{"compound": "GdICl2", "space_group": "No. 11", "method": "HSE06 hybrid DFT", "theoretical VBM–CBM gap [eV]": 3.46}
{"compound": "Hg2CdTe2S", "space_group": "No. 44", "method": "HSE06 hybrid DFT", "theoretical VBM–CBM gap [eV]": 0.42}
{"compound": "SrTeO4", "space_group": "Pbcn", "method": "DD-RSH-CAM with spin-orbit coupling", "theoretical VBM–CBM gap [eV]": 6.53}
{"compound": "BiInO3", "space_group": "Pna21", "method": "DD-r2SCANH with spin-orbit coupling", "theoretical VBM–CBM gap [eV]": 4.36}